Calculated properties

calcium nickel iridium nitride (Ca$_2$NiIrN$_2$) [Pmmm]
functional: DFT (r2SCAN)
E$_f$: -0.75 eV atom⁻¹